Calculated properties

Ta-V-Mn-Ga compound TaVMn₄Ga₂ [#139] / DFT-r2SCAN (remark: doubtful) / frequency of the lowest Γ-point optical mode (negative values denote imaginary frequencies) 79.30 1/cm
LaZnInGa2 [Imm2] / PET-OMAD-S (machine-learned potential) / cell volume per atom 21 A^3/atom
Cs₃H₂F [#71], at 1.5 GPa / HSEsol+SOC / calculated band gap E_g 3.5 eV
Mg₂Pd₃Sb (magnesium palladium antimonide) [#164] / PET-MAD-S 1.6 (machine-learned potential) / cell volume per atom 17 A^3/atom